Computed values

| compound | symmetry | theory | remark | result | measured |
|---|---|---|---|---|---|
| Ba2CuIrO6 | I4/m | HSE | - | calculated least direct gap 1.88 eV | - |
| Co2Sc2O7 | I4_1/a, #88 | HSE | - | calculated least direct gap 2.32 eV | - |
| CsAuC2 | P4/mmm, #123 | r²SCAN | - | calculated least direct gap 2.07 eV; calculated band gap with spin-orbit coupling 1.71 eV | - |
| Ca5Te4Se | Immm | HSE | - | calculated least direct gap 2.56 eV; calculated band gap with spin-orbit coupling 2.03 eV; calculated least direct gap with spin-orbit coupling 2.33 eV | - |
| C26H34I2N6Ni | P-1, #2 | HSE | - | calculated least direct gap 3.64 eV; calculated band gap with spin-orbit coupling 3.41 eV; calculated least direct gap with spin-orbit coupling 3.49 eV | - |
| alpha-nickel pyrophosphate | - | HSE | - | calculated least direct gap 5.03 eV | - |
| KTlCuBr6 | P1, #1 | HSE | - | calculated least direct gap 2.31 eV; calculated band gap with spin-orbit coupling 2.14 eV | - |
| KTlBe2F8 | C2/m | HSE | - | calculated least direct gap 5.21 eV; calculated band gap with spin-orbit coupling 5.15 eV; calculated least direct gap with spin-orbit coupling 5.22 eV | - |
| CaMgCo2F8 | Cmmm | HSE | - | calculated least direct gap 5.14 eV | - |
| CaMg3(CO3)4 | R32 | GW (G0W0@r2SCAN) | - | calculated least direct gap 9.05 eV; quasiparticle weight at valence top 0.81; quasiparticle weight at conduction bottom 0.84 | - |
| Ba2Mg2MnF10 | C2/m, #12 | HSE | - | calculated least direct gap 5.80 eV | - |
| CsDyCdSe3 | Cmcm, #63 | r2SCAN+rVV10 | 4f levels left out | calculated least direct gap 2.66 eV | band gap = 2.57 eV (single crystal, (010) face) |